With r2SCAN, we obtain for intermetallic Y5Ir2Ag (I4/mcm) a lightness in the CIE L*a*b* color space of 79, an a* coordinate in CIELAB color space of 2, a b* (CIELAB color) of 3 and a colour coordinate C* (CIELAB) of 4.
Calculations on Cu2 Hg1 S3 Sn1 Te1 (Cm) with r2SCAN yield a lightness in the CIE L*a*b* color space of 61, an a* coordinate in CIELAB color space of -1, a b* (CIELAB color) of 2 and a colour coordinate C* (CIELAB) of 2.
Calculations on V3RhN (vanadium rhodium nitride) (Pm-3m) with r2SCAN yield a lightness in the CIE L*a*b* color space of 81, an a* coordinate in CIELAB color space of 3, a b* (CIELAB color) of -1 and a colour coordinate C* (CIELAB) of 3.
With r2SCAN, we obtain for intermetallic CaPd4 (I4/m) a lightness in the CIE L*a*b* color space of 79, an a* coordinate in CIELAB color space of -1, a b* (CIELAB color) of 2 and a colour coordinate C* (CIELAB) of 2.
Calculations on intermetallic Sr2Ga3Al5 (Ibam) with r2SCAN yield a lightness in the CIE L*a*b* color space of 82, an a* coordinate in CIELAB color space of 1, a b* (CIELAB color) of -3 and a colour coordinate C* (CIELAB) of 3.
Calculations on intermetallic La2Pt3AuSn4 (P-4m2) with r2SCAN yield a lightness in the CIE L*a*b* color space of 76, an a* coordinate in CIELAB color space of -3, a b* (CIELAB color) of 11 and a colour coordinate C* (CIELAB) of 11.
Calculations on ZrPd3Au4 (Immm) with r2SCAN yield a lightness in the CIE L*a*b* color space of 83, an a* coordinate in CIELAB color space of -4, a b* (CIELAB color) of 2 and a colour coordinate C* (CIELAB) of 5.
With r²SCAN+U, we obtain for SrCaFeSnO6 (F-43m) a lightness in the CIE L*a*b* color space of 32, an a* coordinate in CIELAB color space of 6, a b* (CIELAB color) of -17 and a colour coordinate C* (CIELAB) of 18.
Calculations on Sr2CuAu (P21/m) with r2SCAN yield a lightness in the CIE L*a*b* color space of 79, an a* coordinate in CIELAB color space of -6, a b* (CIELAB color) of 8 and a colour coordinate C* (CIELAB) of 11.
Calculations on Heusler Ru2TiGa (Fm-3m) with r2SCAN yield a lightness in the CIE L*a*b* color space of 77, an a* coordinate in CIELAB color space of -1, a b* (CIELAB color) of 0.00 and a colour coordinate C* (CIELAB) of 1.
With r2SCAN, we obtain for intermetallic ZrTiFe2 (P4/mmm) a lightness in the CIE L*a*b* color space of 76, an a* coordinate in CIELAB color space of 1, a b* (CIELAB color) of 1 and a colour coordinate C* (CIELAB) of 2.
Calculations on intermetallic Mg3PdCu2In3 (P-62m) with r2SCAN yield a lightness in the CIE L*a*b* color space of 88, an a* coordinate in CIELAB color space of -1, a b* (CIELAB color) of -2 and a colour coordinate C* (CIELAB) of 3.